Calculated properties

* a-InGaZnO (In:Ga:Zn = 2:2:1), O atom (bonded to 3 In at 2.06 to 2.10 Å), quenched sample no. 2, free of defects: HSE06 on r2SCAN geometries (remark: such values missed their lab check; a learned potential made the glass) ¹⁷O QCC (C_Q) 5.64 MHz
* Al (Fm-3m), Ti on Al's site: DFT-PBEsol (remark: this method missed its lab check) elastic dipole P, with P_ij = P δ_ij (positive for expansion of the host) -0.5 eV
* Ru(EtCp)(dmpd) adsorbed on Ru(0001) precovered with 5.0 H per nm², 1.59 nm² cell, dmpd: 2,4-dimethylpentadienyl: optB88-vdW//rev-vdW-DF2 (remark: the same calculation in rev-vdW-DF2 missed its lab check on clean surfaces; the search may have missed a lower arrangement of the layer) adsorption energy E_ads (negative = bound) -1.45 eV, adsorption energy relative to that on the clean surface (positive = destabilized) 0.04 eV
* hydroxylated m-ZrO2(-111) with 4.5 × 10¹⁴ bridging OH/cm², tricarbonyl(trimethylenemethane)ruthenium adsorbed on a full inhibitor layer of 3-hexyne (bound by hexyne + H* → C6H11*; 3.0 per nm²), less one molecule per cell,, surface cell area 1.33 nm²: transition-state theory on r2SCAN+rVV10 (remark: not checked against measurements; the reference layer relaxed to a lower form; with estimated vibrations) Arrhenius activation energy of molecular desorption at 250 °C 0.64 eV, log10 of the pre-exponential for desorption of the adsorbed molecule without reaction, in s⁻¹, at 250 °C 18.5, log10 of the molecular desorption rate constant in s⁻¹ at 150 °C 10.9, log10 of the molecular desorption rate constant in s⁻¹ at 250 °C 12.3
* ligand-exchange equilibrium [Ge(C6H4O2)(OH)2(H2O)] + C6H6O2 ⇌ [Ge(C6H4O2)2(H2O)2] + H2O in water, ligand, in any protonation state: catecholate: ωB97M-V/SMD//B3LYP-D4 with 12 explicit outer waters (remark: not checked against measurements, and ωB97M-V/SMD's mean absolute error on binding constants is 1.8 log units) base-10 logarithm of the equilibrium constant at 25 °C 6.2, standard free energy of reaction (ΔG°_r, 25 °C) -35.3 kJ mol⁻¹
* bare (0001) surface of β-Si3N4, reaction Hf(NMe2)4 → Hf(NMe2)3* + NMe2* (dissociative adsorption), 1.50 nm² supercell: r2SCAN+rVV10 (remark: the saddle may be that of another motion) transition-state Bader charge of the reacting Si atom 3.18 e, transition-state Bader charge of the reacting Hf atom 2.47 e
* non-polar Pbcn phase of HfO2 with 12.5% of the cations replaced by Al and 3.12% of the O sites vacant for charge compensation, stress-free, Hf28Al4O62 SQS supercell, one configuration: HSE06 on r2SCAN+rVV10 geometries (remark: not checked against measurements; a more distorted form of the stress-free polar phase is lower) relative energy with respect to the ferroelectric Pca2_1 phase -34.2 meV per formula unit
* the reaction MoO(acac)2* → MoO(acac)* + acac* on Mo(110), acac: acetylacetonate: harmonic transition-state theory on optB88-vdW//rev-vdW-DF2 (remark: the same calculation in rev-vdW-DF2 missed its lab check on barriers; the barrier may be far too high, as the path may not begin at the reactant's lowest pose) log10(k_1/s⁻¹), forward step, T = 200 °C 9.2, log10(k_1/s⁻¹), forward step, T = 300 °C 10.0, log10(k_1/s⁻¹), forward step, T = 400 °C 10.6, log10 of the reverse reaction rate per site in s⁻¹ at unit coverages and 300 °C 1.7
* a-InGaZnO (In:Ga:Zn = 3:1:1), O atom (bonded to 2 In and 1 Zn at 1.95 to 2.12 Å), quenched sample no. 4, free of defects: HSE06 on r2SCAN geometries (remark: such values missed their lab check; a learned potential made the glass) ¹⁷O QCC (C_Q) 5.29 MHz
* non-crystalline HfO2 with 6.7 surface OH groups per square nanometer, reaction HfCl4 → HfCl3* + Cl* at a full inhibitor layer of (dimethylamino)trimethylsilane (bound by SiMe3(NMe2) + H* → SiC3H9* + C2H7N; 2.5 per nm²), less one molecule per cell,, surface cell area 1.19 nm²: HSE06-D3(BJ)//r2SCAN+rVV10 (remark: not checked against measurements; an unconfirmed saddle; one patch of a glass that a learned potential made) ΔE_TS (vs. separated reactants) -1.78 eV, activation barrier from the adsorbed state 0.93 eV, ΔE‡ shift of the TS level by the inhibitor (inhibited − uninhibited, best site on each) 0.58 eV
* P42/nmc tetragonal HfO2:N (6.25% of anion sites) with charge-compensating V_O (3.12% of O sites), Hf32O58N4 periodic cell, no epitaxial constraint, relaxed lattice: DFT (r2SCAN) (remark: the same calculation in r2SCAN+rVV10 missed its lab check; the tetragonal cell is distorted, and is tetragonal only on average) relative energy with respect to the ferroelectric Pca2_1 phase 21.9 meV per formula unit
* anatase TiO2 supercell of 12 formula units containing 4 Ta substituted for Ti and 1 Ti vacancy, lowest-energy configuration found, zero stress, space group P1, axes of the ideal anatase cell with a ≤ b: r2SCAN+rVV10 (remark: this method missed its lab check) wavenumber of the soft transverse optical phonon polarised along a 239 cm^-1, soft TO mode frequency for E ∥ b 194 cm^-1, frequency of the c-polarised soft phonon 308 cm^-1, soft-mode fraction of the ionic dielectric constant along a 0.17, fraction of the b-axis ionic permittivity due to the soft mode 0.30, relative contribution of the soft mode to the lattice dielectric constant along c 0.22
* amorphous In-Zn oxide (In:Zn = 1:5), O atom (bonded to 4 Zn; 2.98 Å from the defect) at interstitial H (charge -1; as H on metal; nearest metals Zn at 1.7 Å, Zn at 1.9 Å, Zn at 2.3 Å, Zn at 2.6 Å and Zn at 3.1 Å): HSE06 on r2SCAN geometries (remark: such values missed their lab check; a learned potential made the glass; usually not the lowest form at this charge) ¹⁷O QCC (C_Q) 2.72 MHz
* Ta_6 cluster on 1L-WS2, most stable structure located, not reacted with the substrate: r2SCAN+rVV10 (remark: this method missed its lab check; a much lower form may have been missed; rests on an intact structure that is metastable against reacting with the surface; the program warned about an electronic state) splitting energy into 4-atom + 2-atom adsorbed clusters 6.03 eV
* silicon (Fd-3m), Bi dopant at an Si lattice site, 1/2⟨110⟩{001} Lomer edge dislocation,, Burgers vector 1/2⟨110⟩, line along ⟨110⟩, glide plane (001), core structure: 5/7 ring, one defect per 15.4 Å of line: DFT (r2SCAN) (remark: this method missed its lab check; the crystal between the cell's cores is strongly sheared) defect–dislocation binding energy at E_F = E_V + 0.21 eV, positive for attraction 0.98 eV, defect–dislocation binding energy at E_F = E_V + 0.54 eV, positive for attraction 1.16 eV
* IrAl (Pm-3m), free-standing 0.85 nm thick (110) film, 4 atomic layers, 300 K, current along [1-10]: RPBE on rescaled r2SCAN geometries (remark: not checked against measurements) G_ball/W 6.32 G₀/nm, ballistic conductance normalised to cross-sectional area 0.571 ×10¹⁵ S/m², ballistic conductance per area normalized to the bulk value 1.78, σ/σ_bulk (same constant τ) 1.38
* gas-phase reaction GeCp2 → GeCp + Cp: CCSD(T)//PBE0-D3(BJ) (remark: not checked against measurements) BDE at 298 K 275.9 kJ mol⁻¹
* threefold-coordinated C atom with one dangling bond and three Si neighbours, near the interface between SiO2 and the polar (0001) and (000-1) faces of 4H-SiC (model no. 3), 0.8 Å into the 4H-SiC from interface 2, the C face, (000-1), of 4H-SiC against SiO2, total charge 0, reaction: C-H → bare C + H in a nearby bond: r2SCAN + harmonic transition-state theory (remark: one path at one site in one model; the bonds that change differ from those named; only H's modes are counted; no tunnelling; the same calculation in HSE06 missed its lab check) forward-rate isotope ratio, H over D, at T = 125 °C 3.6, forward-rate isotope ratio, H over D, at T = 400 °C 2.2, KIE (k_H/k_D) of the reverse reaction at 125 °C 3.2, KIE (k_H/k_D) of the reverse reaction at 400 °C 2.1
* electron-impact ion-pair formation from gas-phase AsHBr giving AsH⁺ and Br⁻: ωB97M-V//ωB97X-D3(BJ) (remark: not checked against measurements) reaction threshold energy from thermochemistry at 0 K 8.75 eV
* La-doped HfO2/SiO2 gate stack on Si(001), Si atom (bonded to 4 O at 1.61 to 1.64 Å; 1.2 Å into the amorphous SiO2 from the SiO2/HfO2 interface nearest the channel's lower face) in a stack: HSE06 ΔSCF (remark: atoms' shifts narrowly missed their lab check; one small model of the interface; the frozen core made Si's shifts 12% too large in test molecules; includes this model's interface dipole) Si 2p core-level shift with respect to the mean binding energy in the silicon interior 3.72 eV
* amorphous In-Ga-Zn oxide (In:Ga:Zn = 2:1:2), Ga atom (neighbours O at 1.83, 1.84 and 1.86 Å; nearest metal In at 3.04 Å; 1.63 Å from the defect) with the most spin in its sphere at an O vacancy (charge +1; the missing O was bonded to 2 Ga and 1 Zn; nearest metals Ga at 1.6 Å, Ga at 1.9 Å, Zn at 2.1 Å, Zn at 3.0 Å and In at 3.2 Å): HSE06 on r2SCAN geometries (remark: not checked against measurements; a learned potential made the glass; this method's Ga and In couplings were 30 to 70% too small in two measured radicals; the isotropic part lacks core polarization; this form is never the stable one in HSE06) isotropic average Tr(A)/3 of the ⁶⁹Ga hyperfine tensor 974 MHz, ⁶⁹Ga hyperfine tensor principal component with the smallest absolute value 917 MHz, principal ⁶⁹Ga hyperfine coupling constant of intermediate magnitude 921 MHz, principal ⁶⁹Ga hyperfine coupling constant of largest magnitude 1084 MHz
* non-crystalline InGaZnO4, Ga atom (with a share of the trapped electrons; neighbours O at 1.84, 1.88 and 1.98 Å; nearest metal In at 2.65 Å; 2.17 Å from the defect) at an O vacancy holding one H (charge -1; as H on metal; the missing O was bonded to 3 In and 1 Ga; nearest metals Ga at 2.0 Å, Ga at 2.2 Å, In at 2.3 Å, In at 2.3 Å and In at 2.9 Å): DFT (r2SCAN) (remark: a learned potential made the glass; metals trap two of the electrons, and in HSE06 such forms are almost never as stable as charge +1; includes a lasting rearrangement of the glass) s-electron gain inside the atomic sphere vs. the same atom with no defect 0.16
* hydrogenated amorphous silicon carbide (a-SiC:H, 42 at.% H, Si40C44H60 cell), one Kr atom, at the migration bottleneck of one glass model, centred 1.42 Å from the nearest atom before gas insertion, tightest contact 2.28 Å from guest Kr to host H: PBE0-D3(BJ) on r2SCAN+rVV10 geometries (remark: not checked against measurements; the glass is a bond-switching model) permeation activation energy E_P (maximum along the most favorable pathway through the glass, measured from the free gas) 2.82 eV, activation energy for diffusion, from the most stable site to the top of the easiest path through the glass 2.27 eV
* gas-phase dissociative ionization e⁻ + TiF4(thf) → TiF4 + THF⁺ + 2 e⁻, thf: tetrahydrofuran: B2GP-PLYP-D3(BJ)//ωB97X-D3(BJ) (remark: not checked against measurements) reaction threshold energy from thermochemistry at 0 K 10.11 eV